DFT results

gas-phase reaction Ti(OMe)4(NH3) → Ti(OMe)4 + NH3 by a collision-limit estimate on ωB97M(2)//PBE0-D3(BJ) (remark: not checked against measurements) -> log10 of an upper bound on the high-pressure rate constant in s⁻¹ (200 °C) 12.1, log10 of an upper bound on the high-pressure rate constant in s⁻¹ (300 °C) 12.9
fluorinated monoclinic ZrO2(001), with 7.5 bridging F per nm², simulation cell with a 1.07 nm² cross-section parallel to the surface by HSE06//r2SCAN+rVV10 -> highest occupied level of the slab's upper half (relative to vacuum) -8.93 eV, lowest unoccupied level of the slab's upper half (relative to vacuum) -3.36 eV
the reaction WHCl4* → WCl4* + H* on W(110) by harmonic transition-state theory on optB88-vdW//rev-vdW-DF2 (remark: the same calculation in rev-vdW-DF2 missed its lab check on barriers) -> log10 of the forward rate constant in s⁻¹ (200 °C) 8.9, log10 of the forward rate constant in s⁻¹ (300 °C) 9.7, log10 of the forward rate constant in s⁻¹ (400 °C) 10.3, log10 of the backward rate constant in s⁻¹ (300 °C, per site at unit coverages) 7.4
Al-doped rutile TiO2 with 2 Al replacing Ti and 1 O vacancy per 16 formula units, most stable candidate in the search, (101) layer of P1 symmetry locked in plane to the IrO2 lattice, rutile prototype axes by PBEsol (remark: the same calculation in r2SCAN+rVV10 missed its lab check; the rutile cell can't hold a distortion that may lower it; functionals give different space groups; for one orientation of the dopants; the cell is polar, so this may be a frozen ferroelectric's response; r2SCAN+rVV10 missed a lab check of how strain shifts anatase's soft mode; undoped rutile TiO2 comes out much too soft) -> soft-mode frequency along a 76 cm-1, soft-mode frequency along b 76 cm-1, soft-mode frequency along c 50 cm-1, soft-mode share of the ionic permittivity along a 0.51, soft-mode share of the ionic permittivity along b 0.40, soft-mode share of the ionic permittivity along c 0.80
Ru(0001)-p(2×2)-O (θ = 1/4, hcp sites), surface Ru atom (bonded to O and 9 Ru, and to 2 C of the adsorbate; 0.9 Å below the adsorbate-free surface's top heavy atom) beside reacted RuCpEt(CO)2 (split into C7H5O2Ru (on Ru) and C2H5 (on Ru)), θ = 0.99 nm⁻² by r2SCAN on r2SCAN+rVV10 geometries (remark: other products may be lower) -> Bader charge of Ru (ground state) 0.39 e, Bader charge of Ru (with the core hole, counting its charge) 0.06 e
one H2O inserted into the amorphous InGaZnO4 network as either an intact molecule or a pair of hydroxyls, at a site beside a void where it rests at charge 0 as two hydroxyls, with O bonded to Zn at 1.92 Å, In at 2.11 Å, Zn at 2.24 Å, and O bonded to Ga at 1.96 Å, Zn at 2.17 Å, Ga at 2.20 Å by r2SCAN (remark: a learned potential made the glass; not checked against measurements, and a related check on crystals missed; one site in one model) -> energy as two hydroxyls less that as the whole molecule -0.39 eV
α-cristobalite SiO2(101) surface with 4.9 single silanols/nm², etch step (*O)3Si(CH3) + H2O(g) → (*O)2Si(CH3)(OH) + *OH (H2O breaking the Si-O back bond), computational cell spanning 1.63 nm² in the surface plane by HSE06-D3(BJ)//r2SCAN+rVV10 with a ωB97M-V cluster correction (remark: not checked against measurements) -> adsorption energy before reaction (negative if bound) -0.56 eV, reaction energy (from the separated reactants to the product) 0.00 eV
free pair of neutral chlorine and lead atoms, lowest state found, head-on (180° c.m. scattering), c.m. energies by scalar-relativistic PBE0 (remark: not checked against measurements; lacks spin-orbit coupling, which matters here) -> distance of closest approach (at 1 eV) 1.863 Å, distance of closest approach (at 3 eV) 1.791 Å, distance of closest approach (at 10 eV) 1.634 Å, distance of closest approach (at 30 eV) 1.415 Å, distance of closest approach (at 100 eV) 1.124 Å
[Pb(OH)2(H2O)2] in water, singlet, see-saw structure by ωB97M-V/SMD//B3LYP-D4 with 12 explicit outer waters -> mean total intrinsic atomic orbital charge on the outer waters -0.20 e
gaseous AlMeI2, name: diiodo(methyl)aluminium by ωB97X-D3(BJ) -> Al-C distance 1.932 Å, Al-I distance (center to ligand) 2.445 Å, smallest C-Al-I angle 121 degrees, largest C-Al-I angle 122 degrees, I-Al-I angle 117 degrees
third transition state in the aqueous cleavage of the Ge-O bond of Ge(OH)3-OSiH3 (a cluster model of SiGe's oxide) by acid hydrolysis with H3O⁺, 3 further explicit waters, etchant at 1 mol/L, associative path; at this point: Ge-O breaks and H transfer by ωB97M-V/SMD//B3LYP-D4 -> Ge-O Wiberg bond order (bond to the leaving group) 0.14, intrinsic atomic orbital charge on the central Ge 1.77 e, intrinsic atomic orbital charge on the leaving O -0.88 e
surface reaction BH(ads) → B(ads) + H(ads) on Mo(111) by RPBE//rev-vdW-DF2 (remark: not checked against measurements) -> reaction energy (each species adsorbed separately) 0.03 eV
In-Ga-Zn oxide (amorphous, 2:1:2 metal atomic ratio), hydroxyl's O at interstitial H (charge +1) by LAK on r2SCAN geometries (remark: such values missed their lab check; a learned potential made the glass; some sites aren't minima in HSE06; some sites include a lasting rearrangement of the glass) -> size of the quadrupole coupling C_Q of ¹⁷O (mean over 14 sites) 5.19 MHz, size of the quadrupole coupling C_Q of ¹⁷O (lowest of 14 sites) 3.58 MHz, size of the quadrupole coupling C_Q of ¹⁷O (highest of 14 sites) 6.98 MHz, scatter (1σ) of the size of the quadrupole coupling C_Q of ¹⁷O (over 14 sites) 0.84 MHz, size of the quadrupole coupling C_Q of ¹⁷O (mean over the 3 sites where it's bonded to 2 In and 1 Zn) 4.66 MHz, size of the quadrupole coupling C_Q of ¹⁷O (mean over the 3 sites where it's bonded to 1 In and 1 Zn) 5.34 MHz
In-Ga-Zn oxide (amorphous, 1:2:1 metal atomic ratio), metal atom (of those within 4 Å) whose 1s level changes most at an O vacancy (charge +2) by HSE06 on r2SCAN geometries (remark: such values missed their lab check, which had only other elements; a learned potential made the glass; some sites include a lasting rearrangement of the glass) -> size of the quadrupole coupling C_Q of ¹¹⁵In (mean over 4 sites where that is In) 238 MHz, size of the quadrupole coupling C_Q of ¹¹⁵In (lowest of 4 sites where that is In) 167 MHz, size of the quadrupole coupling C_Q of ¹¹⁵In (highest of 4 sites where that is In) 332 MHz, scatter (1σ) of the size of the quadrupole coupling C_Q of ¹¹⁵In (over 4 sites where that is In) 71 MHz
amorphous Si3N4 with surface densities of 4.3 NH2 and 4.3 NH per nm², reaction [C4H10N]H* + RuO4 → [C4H10N]ORuO2(OH)* at a full inhibitor layer of butylamine (bound by BuNH2 → C4H11N*; 1.7 per nm²), less one molecule per cell,, surface cell area 1.16 nm², p = 10 Pa by transition-state theory on optB88-vdW//r2SCAN+rVV10 (remark: not checked against measurements; a higher saddle may lie on the way; a lower path may exist; an unconfirmed saddle; its edge-sharing tetrahedra may be unusually reactive; one patch of a glass that a learned potential made; the adsorbed precursor is ionized, so this holds only at about one per cell; the slab has a lower form; with estimated vibrations) -> Arrhenius activation energy of the reaction from the adsorbed state (250 °C) 0.96 eV, log10 of the rate constant of the reaction from the adsorbed state in s⁻¹ (250 °C) 1.9
diamond cubic silicon [Fd-3m, No. 227], substitutional zinc (Zn_Si), total magnetic moment 2 μB for q = 0 and 1 μB for q = -1 by HISS (remark: the spin is unsure; such values missed their lab check) -> relaxation energy (charge 0, from the geometry of charge -1) 0.15 eV, Huang Rhys factor (charge 0, from the geometry of charge -1) 7.4, effective phonon energy (charge 0, along the 0/-1 configuration coordinate) 20 meV, relaxation energy (charge -1, from the geometry of charge 0) 0.20 eV, Huang Rhys factor (charge -1, from the geometry of charge 0) 7.7, effective phonon energy (charge -1, along the 0/-1 configuration coordinate) 26 meV
amorphous In-Ga-Zn oxide (In:Ga:Zn = 1:1:4), O atom (of a hydroxyl; neighbours Zn at 2.00 Å (which has 4 O), In at 2.28 Å (5 O), In at 2.42 Å (3 O); H at 0.979 Å; 0.98 Å from the defect) at interstitial H (charge -1; as a hydroxyl; nearest metals Zn at 2.5 Å, Zn at 2.6 Å, In at 2.7 Å, In at 2.8 Å and Zn at 2.9 Å) by HSE06 ΔSCF on r2SCAN geometries (remark: a learned potential made the glass; it may ionize in a larger cell; metals trap two of the electrons, and in HSE06 such forms are almost never as stable as charge +1; without the cell's charged background, about 0.2 eV higher per unit of positive charge) -> core-level O 1s binding-energy shift (relative to its element's mean in the defect-free film) 1.63 eV
silicon carbide (SiC) [P63mc, No. 186], PKA on the Si sublattice, 4H polytype, PKA on one of the inequivalent sites with 4 C nearest neighbors, 192-atom supercell at 0 K, recoil away from a bonded neighbor about 3° off that bond axis, 69° from the closest bond direction, 69° from the c axis, impact parameter 1.6 Å with the C atom 3.2 Å ahead by r2SCAN molecular dynamics (remark: not checked against measurements) -> threshold displacement energy (for any lasting damage) 23.7 eV, threshold displacement energy (for a Frenkel pair, not necessarily of the struck atom) 23.7 eV
N vacancy in a TiN(001)/amorphous HfO2/TiN(001) stack with 5.2 more O per nm², electrode termination layer at interface 1, bonded to 1 Hf and 5 Ti atoms, sheet density 8.6×10¹³/cm² by r2SCAN (remark: one site in one model; the defect moves or rebonds away from this site; not checked against measurements) -> formation energy at the electrode's Fermi level (against N2 molecules) 1.36 eV
Ru2Al3(110)/F/Ru2Al3(110) sandwich (Os2Al3-type Ru2Al3, 8 F atoms per nm²), stack order bottom → top, close-packed rows ∥ by PBEsol + Landauer transport (remark: the same calculation in r2SCAN missed its lab check on sharp joins of pure metals; an idealized interface; a lower structure may exist) -> specific resistance 4.42 fΩ m², mean electron reflection probability 69.7 %, Landauer conductance per area 0.1576 ×10¹⁵ S/m²
Ta(NH)Br adsorbed on N-terminated ε-TaN(10-11) by rev-vdW-DF2 (remark: this method missed its lab check) -> formation energy (against Ta(s), HBr(g), NH3(g) and H2(g)) -3.34 eV
Pca2₁ HfO2, (101) epitaxial film, in-plane biaxial strain -3% by r2SCAN (remark: not checked against measurements) -> lattice constant a 5.246 Å, lattice constant b 4.879 Å, lattice constant c 5.055 Å
Si dangling bond (backed by two Si and one O) with B in place of the Si near the interface of HfO2 on Si(001), 0.5 Å below the upper HfO2/Si(001) interface (interface 1), in the Si by HSE06 (remark: one site in one model; not checked against measurements) -> passivation reaction energy (negative if exothermic) exchanging atoms with α-rhombohedral B and Si (Fermi level at mid-gap of Si) -0.06 eV
RhHF2 → RhF2 + H (gas phase) by B2GP-PLYP-D3(BJ)//ωB97X-D3(BJ) (remark: not checked against measurements) -> bond dissociation energy at 0 K 1.97 eV
anatase titanium dioxide, arsenic substitutional on titanium (As_Ti) by r2SCAN -> Bader charge of the As atom (defect charge +1) 2.93 e
Ru(cyclo[C(CHCH3)CHCHCHCH])(EtCp) adsorbed on Ru/Si-terminated CsCl-type RuSi(110) by r2SCAN+rVV10//rev-vdW-DF2 (remark: the same calculation in rev-vdW-DF2 missed its lab check) -> formation energy (against Ru(s), CH4(g) and H2(g)) 15.33 eV
hydroxyl-covered wurtzite-type ZnO(0001) bearing 5.6 bridge-bonded OH groups per square nanometer, surface O atom (bonded to 2 H and Zn; donating an H bond to Cl, donating an H bond to O; 0.7 Å above the adsorbate-free surface's top heavy atom) beside reacted SiCl4 (split into Cl3Si (on O) and Cl (on Zn)), θ = 0.92 nm⁻² by HSE06 ΔSCF on r2SCAN+rVV10 geometries (remark: its lab check passed, but had no case like this; the slab has an unscreened polarization field; the slab's own field lowers the top's lines by roughly 0.2 eV against the substrate's; other products may be lower) -> core-level O 1s binding energy (from the vacuum level of the adsorbate-free surface, calibrated to one measured line) 536.36 eV, core-level O 1s binding-energy shift (relative to the substrate's own line) 3.24 eV
Al,Gd-codoped t-ZrO2 (P42/nmc) with 6.25% Al and 6.25% Gd on the cation sublattice and 3.12% of O sites vacant for charge compensation, zero stress, one Zr28Al2Gd2O62 special quasirandom structure (SQS) by r2SCAN+rVV10 -> mean Born effective charge of Al 3.17 e, mean Born effective charge of Zr 5.35 e, mean Born effective charge of Gd 4.06 e, mean Born effective charge of O -2.65 e
In2O3 in the amorphous phase, O atom (neighbours In at 2.07 Å (which has 4 O), In at 2.13 Å (4 O), In at 2.26 Å (5 O), In at 2.29 Å (5 O); 3.95 Å from the defect) at an O vacancy (charge +2; the missing O was bonded to 4 In; nearest metals In at 2.2 Å, In at 2.3 Å, In at 2.3 Å, In at 2.7 Å and In at 3.6 Å) by HSE06 ΔSCF on r2SCAN geometries (remark: not checked against measurements; a learned potential made the glass; includes a lasting rearrangement of the glass; without the cell's charged background, about 0.2 eV higher per unit of positive charge) -> core-level O 1s binding-energy shift (relative to its element's mean in the defect-free film) 1.10 eV
Ti in place of one Si atom in the top plane of the Si-terminated hexagonal MoSi2(10-11) surface by BEEF-vdW on rescaled rev-vdW-DF2 geometries (remark: the same calculation in rev-vdW-DF2 missed its lab check on pure metals) -> substitution energy (Ti taken from solid Ti, Si returned to solid Si) -0.03 eV, segregation energy (from the like site 4.5 Å deep, negative if this site is favored) -0.60 eV
Al7BN8 [Cm, No. 8], zirconium substitutional on aluminum (Zr_Al), ordered alloy, Wyckoff position 4b, coordinated by 4 N at an average distance of 1.90 Å by r2SCAN -> distance from the Zr atom to its nearest neighbour, N (charge +1) 2.01 Å, displacement of the Zr atom from the lattice site (charge +1) 0.10 Å, distance from the Zr atom to its nearest neighbour, N (charge 0) 2.06 Å, displacement of the Zr atom from the lattice site (charge 0) 0.12 Å, distance from the Zr atom to its nearest neighbour, N (charge -1) 2.09 Å, displacement of the Zr atom from the lattice site (charge -1) 0.14 Å
bare Cu(111) surface, C atom (bonded to 3 H and O; one of 4 alike) of intact adsorbed Hf(OMe)4, θ = 1.14 nm⁻² by RPBE ΔSCF on r2SCAN+rVV10 geometries (remark: its lab check passed, but had no case like this) -> core-level C 1s binding energy (from the Fermi level, calibrated to one measured line) 286.29 eV